Computed values

crystal  symmetry  system  functional  remark  result
wurtzite CuH(10-10) surface  -  12.2 Å film  HSE03  -  calculated electronic band gap 1.21 eV
MoSiC$_2$(11-20) surface  P3m1  6.2 Å film  LDA  -  calculated electronic band gap 0.00 eV
CdZnAl$_4$O$_8$  F-43m  neutral interstitial Li atom, 28-atom cell  GGA-PBE  doubtful  total magnetization of the cell 0.092 μB; maximum atom-resolved spin moment 0.020 μB
Hf$_3$SnO$_8$  Immm  Bi dopant on a Hf site (site 1 of 2), 1 in 6  r²SCAN  doubtful  ΔE$_{sub}$ 9.19 eV
Fe$_2$CoNi(1 1 0) surface  P4/mmm  4.0 Å film  EAM (force field)  doubtful: the cells may differ in a second way, such as a distortion that only some of them made, so their differences needn't come from the stated change  surface energy γ 1.66 J/m2
SnSi$_2$Ge  Fmm2  -  GGA-PBE  -  θ$_D$ from elastic constants 320.5 K
Fe2CoNiB2  Fmm2  (110) surface, 5.3 Å film  GGA-PBEsol  -  density of electronic states g(E) within roughly 0.2 eV on either side of the Fermi level 0.823 states/eV per atom; DOS spin polarization near E$_F$ -40.37 %; maximum atom-resolved spin moment 2.553 μB
WMoS$_4$  R3m  vanadium dopant on a Mo site, 1 in 4  PET-OMAD-S+D3(BJ) (machine-learned potential)  -  ΔE$_{sub}$ -0.26 eV
AgBi$_2$S$_3$Br(0 1 0) surface  P2$_1$/m  10.0 Å film  HSE06@PBE  -  calculated electronic band gap 2.04 eV
L12 LaPd3  Pm-3m  (111) surface, 9.6 Å film  rev-vdW-DF2  -  density of electronic states g(E) within roughly 0.2 eV on either side of the Fermi level 0.358 states/eV per atom
NbReGe$_4$  C2/m  -  GGA-PBEsol  -  lattice constant a 8.911 angstrom; unit-cell edge length b 3.297 angstrom; cell length c 6.664 angstrom; ρ 10.41 g/cm³; nearest-neighbor distance averaged over all atoms 2.695 angstrom; β (conventional cell) 111.9 °
MgCdS2  P4/mmm  (110) surface, 15.9 Å film  HSE06@PBE  -  conduction band minimum below the vacuum level 4.26 eV
hexagonal CdSe  -  neutral interstitial F atom, 36-atom cell, Cd-rich  GGA-PBEsol  -  ΔE$_f$ -1.54 eV
rock-salt InP(0 0 1) surface  -  8.2 Å film  r²SCAN  -  density of electronic states g(E) within roughly 0.2 eV on either side of the Fermi level 0.520 states/eV per atom
Au3In2Bi  C2/m  (010) surface, 5.4 Å film  PBEsol+D3(BJ)  -  density of electronic states g(E) within roughly 0.2 eV on either side of the Fermi level 0.486 states/eV per atom
WP$_2$(0 1 0) surface  Cmc2$_1$  16.8 Å film  rev-vdW-DF2  -  density of electronic states g(E) within roughly 0.2 eV on either side of the Fermi level 0.332 states/eV per atom